Calculated properties

Crystal & Symmetry & Functional & Result \\
\hline
Ca3V2O7 & Cm, monoclinic & r2SCAN+U & maximum local spin magnetic moment μ_spin within a sphere 0.77 μ_B; energy by which the best altermagnetic configuration is favored over the best non-altermagnetic one -4.7 meV per magnetic atom \\
Ti6FeSi2 & P-62m, hexagonal & r2SCAN & maximum local spin magnetic moment μ_spin within a sphere 0.38 μ_B \\
Cr2Rh3Pt3 & Pmmm & r2SCAN & maximum local spin magnetic moment μ_spin within a sphere 3.01 μ_B \\
Zr2VNi & P4/mmm & r2SCAN & maximum local spin magnetic moment μ_spin within a sphere 2.20 μ_B \\